DFT results

| formula | space group | system | method | remark | result |
|---|---|---|---|---|---|
| triclinic C18H12P4 | P-1, No. 2 | - | rev-vdW-DF2 | - | harmonic mean of the directional hole effective masses 1.811 m_e |
| monoclinic C10H4P2S2 | P21/c, No. 14 | - | r2SCAN+D4 | - | harmonic mean of the directional hole effective masses 1.653 m_e |
| Na2MgGeS4 | I-42m | - | BLYP+D3 | - | harmonic mean of the directional hole effective masses 1.135 m_e; GH 12.60 GPa; aggregate Young's modulus Y (VRH) 33.43 GPa; elastic tensor component C11 44.13 GPa; elastic tensor component C12 31.64 GPa |
| tetragonal Ba3HfSnO7 (barium hafnium tin oxide) | I4mm, No. 107 | - | MS-PBEl | doubtful | harmonic mean of the directional hole effective masses 1.575 m_e |
| A-lanthanum oxide | - | +2.4% [0001]/[1-100] shear strain | TASK | doubtful | harmonic mean of the directional hole effective masses 2.076 m_e |
| orthorhombic ordered In0.375Ga0.625P0.625As0.375 | Pmm2, No. 25 | - | LAK | - | harmonic mean of the directional hole effective masses 0.261 m_e |
| C8H12N4 | P-1 | +2.4% uniaxial strain along [001], other dimensions held | rVV10 | doubtful | harmonic mean of the directional hole effective masses 7.705 m_e |
| cubic As4GeS8 | F-43m, No. 216 | - | DFT (LDA) | - | harmonic mean of the directional hole effective masses 0.606 m_e; median optical transition energy 3.452 eV |
| triclinic C10HgMn2O10 | P-1, No. 2 | under 4.5 GPa pressure | rVV10 | - | harmonic mean of the directional hole effective masses 2.917 m_e |
| triclinic C10H2F4O2S | P-1, No. 2 | - | rVV10 | doubtful | harmonic mean of the directional hole effective masses 6.839 m_e |
| rhombohedral ordered In0.6Al0.4P | R3m, No. 160 | -1% (11-20) biaxial strain | DFT-PBEsol | - | harmonic mean of the directional hole effective masses 0.244 m_e; strain energy 2.068 meV/atom; half-trace of the in-plane stress tensor (compression negative) -1.432 GPa |
| triclinic ordered MoOI0.5Cl3.5 | P1, No. 1 | - | DFT-HSE06 | doubtful | harmonic mean of the directional hole effective masses 2.848 m_e |
| tetragonal LiLuO2 (lithium lutetium oxide) | I41/amd, No. 141 | +0.75% (110) biaxial strain | DFT-PBEsol | - | harmonic mean of the directional hole effective masses 1.025 m_e; strain energy 0.669 meV/atom; half-trace of the in-plane stress tensor (compression negative) 1.555 GPa |
| trigonal CaB2F8 | P-3m1, No. 164 | -0.8% (0001) biaxial strain | r2SCAN+rVV10 | doubtful | harmonic mean of the directional hole effective masses 6.825 m_e |
| orthorhombic CuAlSnSe4 (copper aluminum tin selenide) | Imma, No. 74 | - | DFT-r2SCAN | doubtful | harmonic mean of the directional hole effective masses 0.587 m_e |
| tetragonal Cd3Be2SSe4 | I-4m2, No. 119 | -1.5% (001) biaxial strain | OFR2 | - | harmonic mean of the directional hole effective masses 0.314 m_e |
| rhombohedral HgKN3O6 | R3, No. 146 | - | DFT-r2SCAN | doubtful | harmonic mean of the directional hole effective masses 1.461 m_e |
| monoclinic Ge2BiSbS6 | Cm, No. 8 | - | DFT-PBEsol | - | harmonic mean of the directional hole effective masses 0.370 m_e |
| rhombohedral ordered Hg0.5Zn0.5O | R-3m, No. 166 | -0.8% (10-10) biaxial strain | optB88-vdW | doubtful: a label or description may not fit the structure that was computed | harmonic mean of the directional hole effective masses 1.208 m_e |
| tetragonal KNa2AgO2 (potassium sodium silver oxide) | I4/mmm, No. 139 | - | MS0 | doubtful | harmonic mean of the directional hole effective masses 1.972 m_e |
| rhombohedral Be3Ba3As2PH3 | R3, No. 146 | +1.6% (10-10) biaxial strain | DFT-PBEsol | doubtful: two programs disagree under PBEsol | harmonic mean of the directional hole effective masses 1.119 m_e |
| monoclinic KMgCuTe2 (potassium magnesium copper telluride) | P2/c, No. 13 | - | DFT-r2SCAN | doubtful | harmonic mean of the directional hole effective masses 0.779 m_e |
| ZrSn2S4Se2 | Cm | - | rev-vdW-DF2 | doubtful: the gap is so narrow that the bands may be inverted | harmonic mean of the directional hole effective masses 0.434 m_e |
| NaAlS2 | R3m | - | TASK | - | harmonic mean of the directional hole effective masses 0.976 m_e |
| trigonal Cu3Sc3SeS5 | P31m, No. 157 | - | DFT-r2SCAN | - | harmonic mean of the directional hole effective masses 0.605 m_e |
| rhombohedral SnMg4S2Se3 | R-3m, No. 166 | - | DFT-PBEsol | - | harmonic mean of the directional hole effective masses 0.736 m_e |
| C12H28NiP2Se4 | P21/c | at 1.5 GPa | r2SCAN+rVV10 | doubtful | harmonic mean of the directional hole effective masses 7.456 m_e |
| monoclinic KCs2HSe2O8 | C2/m, No. 12 | - | r2SCAN+D3(BJ)-ATM | doubtful | harmonic mean of the directional hole effective masses 5.472 m_e |
| hexagonal barium platinate | P63/mmc, No. 194 | - | vdW-DF3-opt2 | - | harmonic mean of the directional hole effective masses 1.960 m_e |
| orthorhombic CSe | Pnma, No. 62 | under 1 GPa pressure | DFT (LDA) | - | harmonic mean of the directional hole effective masses 2.438 m_e |
| trigonal HgGeTeO6 | P312, No. 149 | - | DFT-r2SCAN | - | harmonic mean of the directional hole effective masses 0.937 m_e; GH 40.40 GPa; aggregate Young's modulus Y (VRH) 110.1 GPa; elastic tensor component C11 285.6 GPa; elastic tensor component C12 146.9 GPa; elastic tensor component C13 76.07 GPa |
| monoclinic indium oxide | C2/m, No. 12 | -1.5% (001) biaxial strain | DFT-PBEsol | doubtful | harmonic mean of the directional hole effective masses 1.148 m_e |